Relaxed structures from a DFT study of a Ga vacancy near the interface of HfO2 on GaN(0001)

They can include metastable forms and reference structures, such as a clean host or a free molecule. Learned potentials proposed many of the starting structures, and made any amorphous part.

A periodic cell (Ga149H8Hf72N150O146, charge +1), relaxed in HSE06:
525
Lattice="11.037 11.47 0 -11.92 11.47 0 0.3635 -0.1144 23.3649" pbc="T T T"
N -2.527 2.601 0.088
N 2.569 3.97 0.109
N -6.586 6.385 0.122
N 4.893 6.386 0.132
N 1.838 7.024 0.143
N -1.231 7.871 0.094
N -10.483 10.252 0.116
N 0.992 10.257 0.11
N -5.198 11.89 0.086
N 6.281 11.894 0.085
N -2.967 14.071 0.091
N -6.139 14.845 0.082
N 5.338 14.847 0.086
N 2.128 15.446 0.116
N 1.396 18.494 0.143
N -1.668 19.341 0.098
N 0.571 1.587 0.193
N -0.504 4.721 0.153
N -4.48 8.634 0.208
N 7.002 8.636 0.2
N -7.312 9.344 0.219
N 4.166 9.346 0.233
N 0.129 13.059 0.195
N -0.94 16.191 0.156
N -3.469 5.637 0.273
N -2.148 10.925 0.333
N 9.332 10.926 0.331
N -3.907 17.104 0.271
N -8.252 12.447 0.367
N 3.227 12.453 0.365
Ga 4.371 4.562 0.705
Ga 0.551 8.433 0.682
Ga -2.662 9.077 0.72
Ga 3.932 16.04 0.72
Ga 0.116 19.898 0.701
Ga -3.097 20.547 0.719
Ga -0.745 2.908 0.82
Ga -3.93 3.788 0.779
Ga 1.259 5.253 0.782
Ga -1.645 6.108 0.823
Ga -5.638 10.075 0.844
Ga 5.849 10.082 0.828
Ga -8.68 10.594 0.765
Ga 2.793 10.603 0.75
Ga -3.435 12.314 0.788
Ga 8.046 12.316 0.785
Ga -1.185 14.381 0.825
Ga -4.371 15.256 0.778
Ga 0.823 16.731 0.8
Ga -2.081 17.577 0.825
Ga -4.848 6.859 0.945
Ga 3.554 7.607 0.875
Ga -6.527 13.093 0.869
Ga 4.952 13.098 0.87
Ga -9.673 13.667 0.896
Ga 1.805 13.673 0.899
Ga -5.279 18.332 0.931
Ga 3.114 19.077 0.891
Ga -11.812 11.384 0.989
Ga -0.337 11.387 0.989
N 4.44 4.567 2.709
N 1.356 5.306 2.747
N 0.507 8.4 2.69
N -2.597 9.136 2.724
N 2.723 10.672 2.748
N 4.004 16.044 2.721
N 0.074 19.861 2.707
N -3.034 20.605 2.724
N -0.8 3 2.791
N -3.902 3.815 2.755
N -1.699 6.102 2.781
N -4.812 6.855 2.849
N 3.574 7.62 2.832
N -5.652 9.975 2.798
N 5.838 9.977 2.785
N -8.747 10.665 2.76
N -3.451 12.234 2.755
N 8.031 12.232 2.753
N -6.54 13.009 2.803
N 4.939 13.009 2.805
N -9.65 13.724 2.834
N 1.827 13.729 2.835
N -1.243 14.473 2.795
N -4.346 15.287 2.756
N 0.917 16.787 2.763
N -2.141 17.572 2.781
N -5.248 18.331 2.838
N 3.137 19.089 2.819
N -0.375 11.415 2.888
N -0.813 22.883 2.886
Ga 1.784 7.1 3.335
Ga 4.062 9.422 3.338
Ga -2.576 2.536 3.405
Ga 2.695 4.054 3.391
Ga -0.396 4.798 3.403
Ga -3.458 5.588 3.426
Ga 4.89 6.331 3.37
Ga -1.257 7.896 3.374
Ga -4.349 8.664 3.408
Ga 7.138 8.667 3.401
Ga -7.42 9.416 3.401
Ga -10.494 10.136 3.423
Ga 0.98 10.14 3.415
Ga -2.171 10.912 3.409
Ga 9.313 10.912 3.408
Ga -5.207 11.741 3.425
Ga 6.276 11.745 3.422
Ga -8.309 12.444 3.403
Ga 3.168 12.451 3.402
Ga -3.018 14.006 3.408
Ga -6.123 14.802 3.387
Ga 5.356 14.806 3.391
Ga 2.257 15.531 3.401
Ga -0.833 16.272 3.409
Ga -3.896 17.059 3.423
Ga 4.448 17.804 3.426
Ga 1.357 18.574 3.397
Ga -1.69 19.364 3.378
Ga 0.505 1.744 3.46
Ga 0.063 13.219 3.462
N 5.088 6.187 5.294
N 1.569 7.038 5.277
N 4.115 9.642 5.277
N -6.111 14.768 5.348
N 5.365 14.78 5.349
N 0.498 1.758 5.402
N 2.704 4.053 5.362
N -0.395 4.808 5.374
N -3.464 5.592 5.379
N -1.272 7.887 5.353
N -4.349 8.646 5.366
N 7.147 8.652 5.367
N -7.43 9.402 5.361
N 0.949 10.162 5.379
N -2.155 10.926 5.367
N 9.33 10.927 5.366
N -5.214 11.704 5.369
N 6.274 11.72 5.369
N -8.315 12.454 5.358
N 3.16 12.467 5.358
N 0.057 13.233 5.403
N -3.02 13.998 5.374
N 8.459 13.999 5.372
N 2.267 15.537 5.362
N -0.823 16.286 5.375
N -3.895 17.061 5.38
N 4.471 17.822 5.374
N 1.375 18.58 5.362
N -1.697 19.355 5.353
N 0.516 21.626 5.379
Ga 2.275 2.249 5.982
Ga -0.823 3.031 6.032
Ga 4.457 4.517 6.012
Ga 1.367 5.272 6.032
Ga -1.702 6.103 6.009
Ga -4.8 6.869 6.005
Ga 6.735 6.893 6.031
Ga 0.458 8.422 6.041
Ga -2.599 9.155 6.021
Ga 8.914 9.153 6.023
Ga -5.671 9.917 5.998
Ga 5.872 9.936 6.022
Ga -8.753 10.668 5.994
Ga 2.683 10.705 6.018
Ga -0.395 11.446 5.997
Ga 11.1 11.432 5.995
Ga -3.459 12.209 6.012
Ga 8.035 12.215 6.013
Ga -6.545 12.966 5.969
Ga 4.934 12.986 5.968
Ga 1.831 13.75 5.981
Ga -1.261 14.514 6.031
Ga -4.342 15.273 5.995
Ga 7.133 15.275 5.994
Ga 4.036 16.043 5.989
Ga 0.939 16.803 6.006
Ga -2.123 17.575 6.01
Ga 3.143 19.096 5.996
Ga 0.06 19.85 6.015
N 2.281 2.269 7.927
N 4.485 4.561 7.94
N -5.677 9.91 7.947
N -8.761 10.675 7.941
N 2.711 10.682 7.95
N -0.384 11.452 7.95
N 11.096 11.452 7.948
N -6.536 12.961 7.909
N 4.943 12.963 7.909
N 1.836 13.742 7.926
N -4.337 15.27 7.947
N 7.144 15.268 7.946
N 4.048 16.04 7.932
N -0.809 3.043 8.004
N 1.378 5.324 7.982
N -1.701 6.102 7.974
N -4.802 6.873 7.966
N 6.686 6.877 7.974
N 0.48 8.388 7.983
N -2.59 9.158 7.979
N 8.893 9.155 7.981
N 5.814 9.914 7.956
N -3.454 12.194 7.966
N 8.03 12.194 7.966
N -1.251 14.517 8.004
N 0.939 16.803 7.973
N -2.139 17.573 7.973
N 3.138 19.095 7.958
N 0.047 19.852 7.973
N 3.579 7.627 8.235
Ga -8.301 12.466 8.538
Ga 3.177 12.486 8.541
Ga -6.106 14.73 8.54
Ga 5.366 14.747 8.533
Ga 2.287 15.522 8.545
Ga 0.532 1.746 8.594
Ga 2.725 4.038 8.564
Ga -0.397 4.838 8.645
Ga -3.48 5.594 8.583
Ga 4.951 6.311 8.61
Ga 1.758 7.102 8.634
Ga -1.299 7.882 8.65
Ga -4.358 8.66 8.632
Ga -7.435 9.407 8.592
Ga 4.06 9.469 8.613
Ga 0.934 10.188 8.581
Ga -2.128 10.93 8.639
Ga 9.358 10.929 8.64
Ga -5.229 11.681 8.584
Ga 6.258 11.7 8.59
Ga 0.089 13.223 8.594
Ga -3.027 13.973 8.582
Ga 8.449 13.975 8.584
Ga -0.822 16.316 8.637
Ga -3.903 17.059 8.589
Ga 4.464 17.825 8.592
Ga 1.379 18.591 8.604
Ga -1.719 19.352 8.645
Ga 0.501 21.651 8.562
Ga 7.136 8.665 8.652
N 2.76 4.035 10.492
N -3.501 5.586 10.531
N -7.45 9.415 10.547
N 0.933 10.197 10.507
N -5.222 11.669 10.527
N 6.258 11.672 10.531
N -8.278 12.477 10.459
N 3.198 12.48 10.461
N -6.107 14.722 10.462
N 5.372 14.723 10.458
N 2.32 15.507 10.48
N -3.94 17.056 10.534
N 0.494 21.667 10.496
N 0.564 1.763 10.565
N -0.378 4.852 10.65
N 4.884 6.348 10.571
N 1.784 7.112 10.607
N -1.294 7.88 10.603
N -4.366 8.674 10.584
N 7.116 8.676 10.595
N 4.03 9.425 10.562
N -2.102 10.935 10.6
N 9.378 10.935 10.601
N 0.122 13.234 10.565
N -3.03 13.953 10.551
N 8.448 13.952 10.552
N -0.816 16.325 10.646
N 4.436 17.824 10.557
N 1.356 18.587 10.585
N -1.731 19.35 10.601
Ga 2.367 2.26 11.131
Ga -0.808 3.022 11.072
Ga 4.522 4.517 11.132
Ga -4.814 6.891 11.143
Ga 0.457 8.454 11.136
Ga -8.772 10.716 11.082
Ga 2.701 10.726 11.094
Ga 1.924 13.741 11.127
Ga -1.249 14.497 11.07
Ga -4.372 15.252 11.055
Ga 7.105 15.254 11.053
Ga 4.082 15.998 11.116
Ga 1.025 16.75 11.131
Ga 0.029 19.919 11.117
Ga 1.46 5.269 11.152
Ga 6.677 6.892 11.158
Ga 3.562 7.655 11.193
Ga -3.481 12.138 11.164
Ga 8.001 12.139 11.169
Ga -6.526 12.955 11.162
Ga 4.952 12.963 11.163
Ga 3.123 19.124 11.188
Ga -1.781 6.12 11.299
Ga -2.607 9.16 11.338
Ga 8.885 9.16 11.342
Ga -5.71 9.937 11.265
Ga 5.777 9.944 11.28
Ga 11.139 11.448 11.252
Ga -0.346 11.454 11.257
Ga -2.214 17.591 11.297
O -0.886 2.787 12.919
H -2.625 9.251 12.893
H 8.859 9.252 12.896
O -8.98 11.03 12.862
O 2.498 11.032 12.871
O -1.328 14.258 12.917
O -4.41 15.149 12.92
O 7.07 15.149 12.92
O 4.351 15.692 12.941
O 1.61 16.742 12.943
O 2.495 2.39 13.02
O 2.056 5.271 12.954
O -5.074 6.889 12.984
O 6.405 6.887 12.991
O 0.631 8.63 13
O -6.557 12.74 12.962
O 4.917 12.742 12.961
O 2.051 13.867 13.018
O -7.127 15.689 12.952
O 0.192 20.098 12.989
O 0.331 0.086 13.12
O -2.212 6.242 13.07
O 3.394 7.863 13.072
O -5.835 9.918 13.123
O 5.642 9.92 13.133
O -0.112 11.557 13.124
O -3.616 12.08 13.084
O 7.862 12.079 13.088
O -2.655 17.714 13.067
O 2.95 19.333 13.072
Hf 1.536 7.051 13.901
Hf -3.109 13.937 13.898
Hf 8.37 13.939 13.899
Hf 1.094 18.52 13.891
Hf 0.692 1.934 13.986
Hf 0.25 13.406 13.986
Hf -5.05 5.094 14.086
Hf -5.486 16.561 14.094
Hf -6.339 8.036 14.179
Hf 5.139 8.035 14.19
Hf -8.007 12.296 14.168
Hf 3.474 12.299 14.173
Hf -10.254 10.205 14.331
Hf 1.224 10.208 14.342
Hf 2.894 15.815 14.333
Hf 3.341 4.345 14.35
O 4.702 6.033 14.616
Hf -4.605 11.086 14.613
Hf 6.878 11.088 14.623
O 4.258 17.501 14.61
O -0.036 5.994 14.691
O -0.48 17.462 14.689
O -2.495 4.097 15.048
Hf -2.048 6.19 15.008
O -4.669 9.011 14.981
O 6.812 9.01 14.984
O -2.942 15.569 15.045
Hf -2.489 17.66 15.005
O -10.048 12.28 15.149
O 1.433 12.282 15.148
O 1.479 3.42 15.196
O -8.402 10.459 15.166
O 3.079 10.462 15.172
O 1.036 14.888 15.199
O -1.021 1.838 15.361
O 2.417 5.921 15.429
O -1.465 13.311 15.36
O 1.973 17.387 15.423
O 1.447 8.292 15.479
O -6.356 11.853 15.547
O 5.124 11.858 15.548
O -4.184 13.176 15.495
O 7.299 13.175 15.499
O -7.95 14 15.453
O 3.528 14.005 15.451
O 1.003 19.759 15.472
O -4.046 6.291 15.556
O -4.487 17.759 15.558
O -0.157 10.169 15.801
O -5.906 15.559 15.782
O 5.581 15.559 15.777
O -0.598 21.638 15.794
O -2.944 10.74 15.868
O 8.539 10.739 15.87
O -7.194 8.38 16.104
O 4.282 8.383 16.11
O -1.792 7.946 16.225
O -2.232 19.416 16.221
Hf 0.698 4.955 16.331
Hf 0.255 16.428 16.33
Hf -3.642 8.871 16.659
Hf 7.842 8.872 16.661
Hf -1.208 11.656 16.677
Hf 10.277 11.655 16.677
Hf -5.903 13.689 16.7
Hf 5.575 13.695 16.699
Hf -2.102 3.145 16.895
O -1.497 5.27 16.855
Hf -7.292 10.384 16.856
Hf 4.19 10.39 16.86
Hf -2.544 14.617 16.892
O -1.943 16.741 16.853
Hf 2.981 7.128 17.014
Hf -9.392 13.684 17.044
Hf 2.087 13.689 17.044
Hf 2.543 18.595 17.003
O -5.252 10.162 17.145
O 6.231 10.166 17.144
Hf -0.005 8.589 17.171
Hf -0.442 20.06 17.162
O 4.656 5.87 17.323
O 4.214 17.334 17.314
O 2.438 4.346 17.353
Hf -4.797 5.461 17.411
O 1.99 15.821 17.359
Hf -5.237 16.931 17.413
O 0.843 1.217 17.549
O 0.737 6.602 17.503
O 0.4 12.692 17.544
O 0.29 18.075 17.503
O -0.103 3.621 17.623
O -4.376 14.918 17.568
O 7.104 14.92 17.571
O -0.548 15.097 17.626
O -8.372 11.986 17.71
O 3.107 11.99 17.71
O -4.561 7.499 17.888
O 6.926 7.499 17.889
O 2.063 8.897 17.868
O 1.625 20.368 17.858
O -2.115 12.919 18.031
O 9.365 12.916 18.032
O -7.496 14.291 18.104
O 3.985 14.297 18.101
O -0.85 10.204 18.186
O -1.287 21.67 18.185
O 5.674 12.39 18.349
O -5.803 12.389 18.351
O -3.282 9.576 18.67
O 8.2 9.578 18.67
Hf 3.833 4.726 18.797
O -3.068 5.795 18.823
Hf 3.39 16.203 18.798
O -3.511 17.256 18.827
Hf -1.102 5.618 18.861
O 4.419 9.85 18.854
O -7.063 9.852 18.852
Hf -1.544 17.084 18.861
O 3.068 6.714 19.086
O -1.034 7.646 19.117
O 2.629 18.188 19.072
O -1.498 19.111 19.121
Hf 0.047 2.264 19.196
Hf -5.101 10.564 19.167
Hf 6.38 10.569 19.167
Hf -0.391 13.736 19.194
O -6.049 16.304 19.239
O 5.429 16.313 19.241
O 2.125 2.744 19.328
O 1.689 14.208 19.328
O -1.407 3.721 19.649
Hf -7.58 12.608 19.616
Hf 3.897 12.619 19.616
Hf -3.576 7.589 19.71
Hf -8.626 8.919 19.715
Hf 2.852 8.93 19.722
O -1.845 15.189 19.654
Hf -4.002 19.059 19.706
Hf -1.833 10.477 19.949
Hf 9.65 10.477 19.949
O -0.071 0.561 20.307
O -0.518 12.034 20.305
O -5.045 8.909 20.432
O 6.441 8.91 20.428
O -9.14 10.701 20.366
O 2.334 10.71 20.366
O -3.558 11.633 20.431
O 7.922 11.637 20.43
O -6.199 11.527 20.741
O 5.279 11.531 20.74
O -6.366 13.968 20.696
O 5.112 13.973 20.695
O 1.355 5.117 20.778
O 0.92 16.587 20.775
O 0.911 19.359 20.847
O 1.353 7.896 20.853
O 3.907 4.702 20.95
O -2.44 8.737 20.988
O 3.467 16.174 20.953
O -2.879 20.211 20.994
O -1.413 5.898 21.07
O -7.479 7.925 21.132
O 4 7.934 21.14
Hf -5.753 15.866 21.143
Hf 5.719 15.877 21.148
O -1.854 17.366 21.074
O -4.593 6.458 21.179
O -0.324 9.868 21.249
O -5.035 17.927 21.178
O -0.76 21.334 21.247
O 0.195 2.845 21.295
Hf -0.64 7.831 21.288
O -8.964 12.945 21.325
O 2.514 12.949 21.329
O -0.241 14.313 21.296
O -3.982 14.874 21.28
O 7.492 14.88 21.28
Hf -1.08 19.298 21.294
Hf 2.139 3.338 21.427
Hf 2.64 6.437 21.418
Hf 1.702 14.814 21.433
Hf 2.198 17.909 21.433
Hf -4.821 12.802 21.497
Hf 6.658 12.81 21.494
Hf -10.477 11.409 21.613
Hf 0.994 11.42 21.611
Hf -1.482 3.925 21.677
Hf -1.917 15.392 21.681
Hf -5.7 8.022 22.065
Hf 5.788 8.019 22.053
H -3.209 5.758 22.649
H -3.641 17.222 22.645
H -1.677 10.809 22.689
H 9.804 10.81 22.688
H -7.944 12.438 22.715
H 3.534 12.451 22.714
